| formula | space group | functional | bulk elastic modulus [GPa] | experiment |
|---|---|---|---|---|
| ordered Al0.25In1.75O3 | P1 | MACE-MPA-0+D3(BJ) (machine-learned potential) | 168 | - |
| Li4Ga4SiGe3 | P-43m | DFT (PBEsol) | 57 | - |
| Mg3Zn4CdS8 | Pm | PET-OMAD-S+D3(BJ) (machine-learned potential) | 70 | - |
| KRbHfCl6 | F-43m | DFT (PBE) | 11 | - |
| HfWO4 | P21 | SevenNet-0 (machine-learned potential) | 161 | - |
| CdHgZnS3 | P3m1 | DFT (PBEsol) | 65 | - |
| Fe4Co6MnPdNi4 | Fmmm | MACE-MPA-0 (machine-learned potential) | 163 | - |
| MgHgIn4S8 | F-43m | r2SCAN meta-GGA | 72 | - |
| Ga2Al2Sb3As | Fmm2 | PET-MAD-S 1.6 (machine-learned potential) | 54 | - |
| hexagonal HfB2 | - | DFT (PBEsol) | 262 | bulk modulus 210 GPa (298 K, derived from measured Young's and shear moduli; common value for TiB2, ZrB2 and HfB2) |
| SnSi5GeC5 | Pm | PET-MAD-S 1.6 (machine-learned potential) | 168 | - |
| ordered Hf0.4Zr0.6N | C2/m | SevenNet-0 (machine-learned potential) | 268 | - |